First-principles data

Formula; Case; Theory; Remark; E_ads − E_ads(clean surface), positive if weaker [eV]
Ru(CO)5 adsorbed on Ru(0001) precovered with 7.5 CO per nm²; 1.59 nm² cell; optB88-vdW//rev-vdW-DF2; "the same calculation in rev-vdW-DF2 missed its lab check on clean surfaces; a ligand is bound by another atom than usual; an adsorbed state may be short-lived; it may split as it lands"; 0.99
Si3H8 on CO-precovered (5.7 nm⁻²) Ni-terminated δ-Ni2Si(100), b<a<c; surface cell area 1.05 nm²; rev-vdW-DF2; "this method missed its lab check on clean surfaces; the layer rearranges into a higher form than its reference, and a lower one may exist; it may split as it lands; an adsorbate has partly split"; 2.05
Si2H6 adsorbed on Co/Si-terminated CoSi(100) precovered with 3.2 Me-amd per nm²; 1.56 nm² cell, Me-amd: N,N'-dimethylacetamidinate; rev-vdW-DF2; "this method missed its lab check on clean surfaces; it may split as it lands; an adsorbed state may be short-lived; the layer has a lower arrangement that the search missed; the clean surface's cell may differ in width"; 1.29
SiCl4 on the Ni-precovered (7.8 atoms nm⁻²), Ni/Si-terminated NiSi(111) surface; surface cell area 1.16 nm²; optB88-vdW//rev-vdW-DF2; "the same calculation in rev-vdW-DF2 missed its lab check on clean surfaces; it binds differently on the clean surface"; -0.41
Mo(CO)6 adsorbed on Mo(321) already carrying 10.8 NH adsorbates per square nanometre; surface cell area 1.67 nm²; r²SCAN+rVV10//rev-vdW-DF2; "the same calculation in rev-vdW-DF2 missed its lab check on clean surfaces; an adsorbed state may be short-lived; it binds differently on the clean surface"; 5.41
WCl6 adsorbed on Si-terminated tetragonal WSi2(112) precovered with 4.8 CH3 per nm²; surface cell area 1.24 nm²; rev-vdW-DF2; "this method missed its lab check on clean surfaces; includes a transfer of charge that depends on the cell, and is probably overstated; an adsorbed state may be short-lived; it binds differently on the clean surface"; 1.32
adsorbed SiH2Cl2 on Si-terminated NbSi2(10-12) carrying 6.5 pre-adsorbed Br per nm²; surface cell area 1.53 nm²; RPBE//rev-vdW-DF2; "the same calculation in rev-vdW-DF2 missed its lab check on clean surfaces; the surface itself rearranges; an adsorbed state may be short-lived; it binds differently on the clean surface"; 0.26
Ti(N(CH3)2)3Cp adsorbed on Si-terminated C54-TiSi2(111) precovered with 8.8 Cl per nm²; surface cell area 1.82 nm²; rev-vdW-DF2; "this method missed its lab check on clean surfaces; may include a further rebuilding of the surface; it binds differently on the clean surface"; 0.47
BH2 on Rh(211) in the presence of preadsorbed acac (1.7 ligands/nm²); 1.78 nm² cell, acac: acetylacetonate; r²SCAN+rVV10//rev-vdW-DF2; "the same calculation in rev-vdW-DF2 missed its lab check on clean surfaces; an adsorbed state may be short-lived; the slab's lower magnetic state isn't used; the clean surface's cell may differ in width"; 0.06
HI on the methylcyclopentadienyl-modified Ir(111) slab (initial MeCp surface density 1.9 per nm²); surface cell area 1.61 nm²; optB88-vdW//rev-vdW-DF2; "the same calculation in rev-vdW-DF2 missed its lab check on clean surfaces; an adsorbed state may be short-lived; the clean surface was searched harder than the layer; the clean surface's cell may differ in width"; 0.18
SiH3CH3 adsorbed on Si-terminated CoSi2(111) precovered with 2.7 Me-amd per nm²; 1.49 nm² cell, Me-amd: N,N'-dimethylacetamidinate; rev-vdW-DF2; "this method missed its lab check on clean surfaces; the layer rearranges into a lower form than its reference; the layer has a lower arrangement that the search missed; the clean surface's cell may differ in width"; -0.19
TaCl5 adsorbate on the silicon-terminated (10-12) face of TaSi2 already covered by 11.8 additional silicon atoms per square nanometer; surface cell area 1.53 nm²; r²SCAN+rVV10//rev-vdW-DF2; "the same calculation in rev-vdW-DF2 missed its lab check on clean surfaces; a ligand has nearly left the adsorbed molecule; the clean surface was searched harder than the layer"; 0.48
MoH2Cp2 adsorbed on Si-terminated tetragonal MoSi2(112) precovered with 6.1 Cl per nm²; 1.65 nm² cell; RPBE//rev-vdW-DF2; "the same calculation in rev-vdW-DF2 missed its lab check on clean surfaces; the surface itself rearranges; includes a transfer of charge that depends on the cell, and is probably overstated; an adsorbed state may be short-lived; the search may have missed a lower arrangement of the layer; may include a further rebuilding of the surface; it binds differently on the clean surface"; -0.04
NiCp adsorbed on Si-terminated NiSi2(111) precovered with 15.6 Ni per nm²; surface cell area 1.15 nm²; r²SCAN+rVV10//rev-vdW-DF2; "the same calculation in rev-vdW-DF2 missed its lab check on clean surfaces; it binds differently on the clean surface"; 0.01
atomic H adsorbed on Al-terminated RuAl(100) precovered with 1.9 chd per nm²; 1.61 nm² cell, chd: 1,3-cyclohexadiene; r²SCAN+rVV10//rev-vdW-DF2; "the same calculation in rev-vdW-DF2 missed its lab check on clean surfaces; the program warned about an electronic state; the clean surface's cell may differ in width"; -0.29
adsorbed SiHCl3 on Si-terminated Mo3Si(110) carrying 11.8 pre-adsorbed N per nm²; surface cell area 1.35 nm²; rev-vdW-DF2; "this method missed its lab check on clean surfaces; the surface itself rearranges; the layer rearranges into a lower form than its reference; may include a further rebuilding of the surface; it binds differently on the clean surface"; 0.01
AlH(CH3) adsorbed on Al/Ni-terminated NiAl(110) precovered with 3.0 ethylcyclopentadienyl groups per square nanometre; surface cell area 1.64 nm²; optB88-vdW//rev-vdW-DF2; "the same calculation in rev-vdW-DF2 missed its lab check on clean surfaces; an adsorbed state may be short-lived; the clean surface's cell may differ in width"; 0.60
Al(CH3)3 on Al/Sc-terminated Al3Sc(111) with 4.3 preadsorbed N(CH3)2 per nm²; surface cell area 1.16 nm²; rev-vdW-DF2; "this method missed its lab check on clean surfaces; the surface itself rearranges; it binds differently on the clean surface"; 0.20
TiBr4/Br-covered γ-TiAl(110) (Al-terminated, 7.3 Br/nm²); surface cell area 1.37 nm²; optB88-vdW//rev-vdW-DF2; "the same calculation in rev-vdW-DF2 missed its lab check on clean surfaces; the surface itself rearranges; an adsorbed state may be short-lived; the layer has a lower arrangement that the search missed; may include a further rebuilding of the surface; it binds differently on the clean surface"; 1.68
adsorbed AlI3 on Al-terminated Al3Ti(110) carrying 15.0 pre-adsorbed F per nm²; surface cell area 1.4 nm²; optB88-vdW//rev-vdW-DF2; "the same calculation in rev-vdW-DF2 missed its lab check on clean surfaces; the surface itself rearranges; it may split as it lands; an adsorbed state may be short-lived; the layer has a lower arrangement that the search missed; may include a further rebuilding of the surface; it binds differently on the clean surface"; 1.08
Pt(CH2CHCH2)2 adsorbed on Si-terminated PtSi(011) (axes b < a < c) carrying 15.8 preadsorbed Si per nm²; surface cell area 1.58 nm²; optB88-vdW//rev-vdW-DF2; "the same calculation in rev-vdW-DF2 missed its lab check on clean surfaces; the surface itself rearranges; the search may have missed a lower arrangement of the layer; it binds differently on the clean surface"; 0.79
SiH2I adsorbed on Si-terminated IrSi(011) (axes b < a < c) precovered with 2.5 CH2CHCH2 per nm²; surface cell area 1.57 nm²; r²SCAN+rVV10//rev-vdW-DF2; "the same calculation in rev-vdW-DF2 missed its lab check on clean surfaces; an adsorbed state may be short-lived"; 0.14